Simulation summary

| Compound | Space group | System | Method | Remark | Surface energy per unit area [J/m²] |
|---|---|---|---|---|---|
| delafossite PdCoO2 | R-3m | (11-20) surface, 4.2 Å film | PBE | doubtful: it includes the strain energy of another functional's geometry | 1.54 |